Simulation summary

DFT (PBEsol) run on WN (P63mc) finished: N(E) within ~0.4 eV of E_F = 0.654 states/eV per atom
PET-MAD-S 1.6 (machine-learned potential) run on Ti2SiGe (C2/m), (100) facet, 6.5 Å film finished: surface energy σ = 1.03 J/m²
DFT-LDA run on SiGe3N4O2 (P1) finished: computed VBM–CBM gap = 3.43 eV
HSE06@PBE run on GaAlP2 (P-4m2), (100) facet, 5.8 Å film finished: E_vac − E_CBM = 4.84 eV
r2SCAN meta-GGA run on AuCu3-type YSn3 (Pm-3m) finished: volume per atom = 25.9 Å3/atom
MACE-MPA-0 (machine-learned potential) run on Sn2GeSi (C2/m) finished: bulk modulus B_0 = 54 GPa
DFT (PBEsol) run on MnFeNi4Pt2 (I4/mmm) finished: N(E) within ~0.4 eV of E_F = 0.881 states/eV per atom, spin polarization near the Fermi level = -16.71 %, largest local spin magnetic moment μ_spin = 3.280 μ_B, mixing energy relative to MnFeNi6 and MnFePt6 in the Fm-3m structure = -36.38 meV atom⁻¹
DFT (PBE) run on Ag3Sb (Pmm2), Cd-on-Ag substitution (Cd_Ag) (site 3 of 3), 4.17% Cd finished: unit cell dimension a = 3.258 Å, unit-cell parameter b = 4.766 Å, lattice parameter c = 5.234 Å, doped-site bond distance d_avg, averaged over the 12 nearest neighbours = 3.093 Å, change in cell volume per atom = 0.813 %
DFT (PBEsol) run on Sc2In2AlN5 (R3m) finished: computed widest band gap in the vicinity of the Fermi level = 1.738 eV, computed E_LUMO − E_HOMO = 1.738 eV
HSE06@PBE run on W2S3Se (Cm), 2D sheet, 3 layers finished: computed VBM–CBM gap = 1.21 eV
SCAN run on Sn (P63/mmc), Sb on a lattice site (Sb_Sn) (site 1 of 2), 3.12% Sb finished: N(E) within ~0.4 eV of E_F = 0.151 states/eV per atom
DFT (PBEsol) run on As2Se2S, 2D sheet finished: directional harmonic mean hole mass ⟨1/m_h*⟩⁻¹ = 0.381 m0, enthalpy of mixing from the two-dimensional end members As2Se3 and As2S3 of the same structure type = -5.149 meV atom⁻¹
DFT (PBE) run on rutile GeO2, (001) facet, 5.8 Å film (remark: doubtful: it includes the strain energy of another functional's geometry) finished: surface energy σ = 0.84 J/m²
PET-OMat-S (machine-learned potential) run on willemite-II Si3N4, neutral interstitial H atom (H_i), 28-atom cell, N-rich finished: E_f = 0.99 eV
PBE+D4 run on AgHF2 (R-3m), (10-10) facet, 6.7 Å film finished: ionization potential = 6.48 eV
DFT (PBEsol) run on HfTiSi4 (F222), neutral Si-on-Ti antisite, 36-atom cell finished: N(E) within ~0.4 eV of E_F = 0.368 states/eV per atom
PW91 run on Ba4Zn3CdO4Se4 (Pm) (remark: doubtful: it includes the strain energy of another functional's geometry) finished: ΔH_f = -1.73 eV per atom
DFT (PBE) run on GaAl5N3As3 (P3m1) finished: N(E) within ~0.4 eV of E_F = 0.085 states/eV per atom
DFT-LDA run on Ba2HfO4 (I4/mmm), (001) facet, 6.8 Å film finished: ionization potential = 3.33 eV
DFT (PBE) run on Sc2SeTe2 (P-6m2) finished: unit cell dimension a = 4.353 Å, lattice parameter c = 9.347 Å, mass per unit volume = 4.591 g/cc, ⟨d_NN⟩ = 2.799 Å, minimum interatomic distance = 2.513 Å
DFT (PBEsol) run on TiNbSi4 (Amm2), (010) facet, 3.5 Å film finished: ⟨d_NN⟩ = 2.462 Å, extent of the slab's atomic coordinates along the surface normal = 3.219 Å, minimum interatomic distance = 2.364 Å
DFT (PBE) run on MgZnO2 (R-3m), (11-20) surface, 4.6 Å film finished: surface energy σ = 1.80 J/m²
HSE06@PBE run on HInO2 (Pmn21), (100) facet, 4.9 Å film finished: E_vac − E_CBM = 4.30 eV
DFT (PBE) run on TaVN2 (P-6) finished: volume per atom = 10.7 Å3/atom
PET-OMat-S (machine-learned potential) run on ZnNiTe2 (P-3m1) finished: volume per atom = 21.0 Å3/atom
AM05 run on zinc-blende GaAs finished: computed minimum direct band gap = 0.389 eV; vs lab value: band gap = 1.35 eV (ZnS type, 298 K)
DFT-LDA run on MnZn (Pm-3m), (110) facet, 10.4 Å film finished: N(E) within ~0.2 eV of E_F = 0.791 states/eV per atom, spin polarization near the Fermi level = -48.44 %, largest local spin magnetic moment μ_spin = 3.675 μ_B
rev-vdW-DF2 run on B20 RhGe (P213), neutral Ge-on-Rh antisite defect (Ge_Rh), 32-atom cell finished: N(E) within ~0.4 eV of E_F = 0.389 states/eV per atom
PBE+D3 run on B1 MgO, (001) facet, 12.6 Å film finished: ionization potential = 5.07 eV; vs lab value: MgO (Fm-3m): ionisation energy = 9.1 eV (UPS)
DFT (PBEsol) run on ScLa2FeO6 (R-3) (remark: not the ground state) finished: average distance from La to its 6 nearest neighbors = 2.566 Å
DFT-LDA run on Sc4AlInN6 (C2/m), (010) surface, 4.7 Å film (remark: doubtful: it includes the strain energy of another functional's geometry) finished: surface energy σ = 3.28 J/m²
PBE+D3(BJ) run on Cd2Zn6SeS5Te2 (Cmm2) (remark: doubtful) finished: directional harmonic mean hole mass ⟨1/m_h*⟩⁻¹ = 0.265 m0